Simulation summary

With DFT (r2SCAN), we obtain for La incorporated on the Ca sublattice (La_Ca) in rhombohedral Ba3CaPd in No. 166 (1 out of 7) an energy of substitution of 1.09 eV.